DFT results

tetragonal K2SeCl2Br4 (space group I4/m)
functional: DFT (PBEsol)
remark: doubtful
orientationally averaged effective hole mass (harmonic average): 2.563 m_0

Cs4MoS4 (space group P-43m)
functional: MACE-MPA-0 (machine-learned potential)
wavenumber of the lowest-lying optical phonon at the Brillouin zone centre (negative if imaginary): 39.57 cm-1

cubic MnCo2Pb (space group Fm-3m), keeping the MnCo2Sn lattice
functional: r2SCAN meta-GGA
average nearest-neighbour interatomic distance: 2.579 Å
⟨dNN⟩ (Pb site, 8-fold coordination): 2.579 Å

K2Fe2AlGaH12 (space group C2), +3% biaxial strain in the (001) plane
functional: HSE06 hybrid DFT
calculated bandgap: 3.47 eV

monoclinic Ba3Ag2Bi4 (space group C2/m)
functional: HSE06 hybrid DFT
DOS within ~0.2 eV of EF: 0.161 states/eV per atom

tetragonal HfTaO4 (space group P4/nmm), pressure: 5 GPa
functional: DFT (PBEsol)
volume: 10.2 Å^3/atom

tetragonal CSe2 (space group P4_2/mnm)
functional: DFT-LDA
remark: doubtful
orientationally averaged effective hole mass (harmonic average): 0.934 m_0

orthorhombic PdSn3 (space group Cmce), -0.5% (001) biaxial strain
functional: r2SCAN meta-GGA
DOS within ~0.4 eV of EF: 0.350 states/eV per atom
total energy per atom referenced to zero strain: 0.465 meV atom⁻¹
direction-averaged in-plane stress σip (positive for tension): -0.635 GPa

YPd2Sb (space group P63/mmc)
functional: MS0
formation energy from the elements: -1.02 eV/atom

B20 CoGe (space group P213), -2.4% biaxial strain in the (001) plane
functional: vdW-DF2
volume: 13.9 Å^3/atom

TaTiPtSe6 (space group Cm), at 1 GPa
functional: HSE06 hybrid DFT
DOS within ~0.2 eV of EF: 0.281 states/eV per atom

monoclinic GdYO4 (space group Cm), keeping the LuYO4 lattice
functional: TM
net magnetic moment μ: 1.17 Bohr magnetons per atom

monoclinic YGaN2 (space group C2/m)
functional: DFT (PBEsol)
volume: 12.2 Å^3/atom

orthorhombic Sn3S (space group Pmm2)
functional: SCAN
remark: doubtful: the k-mesh, or the interpolation on it, may be too coarse
DOS within ~0.2 eV of EF: 0.355 states/eV per atom
mean magnitude of the group velocity on the Fermi surface: 8.043 10⁵ m/s

CsNa2VO4 (space group I-42m)
functional: DFT (PBEsol)
remark: doubtful
orientationally averaged effective hole mass (harmonic average): 2.065 m_0

Fe7Ni (space group Pmmm)
functional: DFT-LDA
remark: doubtful: it includes the strain energy of another functional's geometry
formation energy from the elements: 0.12 eV/atom